Computed values

1. delta-HfN, (001) slab, film 13.5 angstroms in thickness: DFT-PBE (remark: doubtful: it includes the strain energy of another functional's geometry) surface energy per unit area 1.40 J/m^2
2. CaCrO4 (I41/amd), (110) surface, 7.8 Å film: PET-OMat-S (machine-learned potential) surface energy per unit area 0.42 J/m^2
3. NiFe (P-6m2), (11-20) surface, 7.4 Å film: PET-OMat-S (machine-learned potential) surface energy per unit area 2.42 J/m^2
4. C54 Si2Ti (Fddd, orthorhombic), (010) slab, film 12.3 angstroms in thickness: DFT-PBE (remark: doubtful: it includes the strain energy of another functional's geometry) surface energy per unit area 1.91 J/m^2
5. CaGeSi (R3m, rhombohedral), (11-20) slab, film 9.8 angstroms in thickness: DFT-PBE surface energy per unit area 0.87 J/m^2
6. Ir, (110) slab, film 8.2 angstroms in thickness: DFT-PBE surface energy per unit area 2.85 J/m^2
7. Ga2AlAs3 (P3m1), (11-20) surface, 10.2 Å film: PBE+D4 (remark: doubtful: it includes the strain energy of another functional's geometry) surface energy per unit area 0.89 J/m^2
8. corundum-type In2O3 (R-3c, rhombohedral), (0001) slab, film 9.7 angstroms in thickness: PET-OMat-S (machine-learned potential) surface energy per unit area 1.05 J/m^2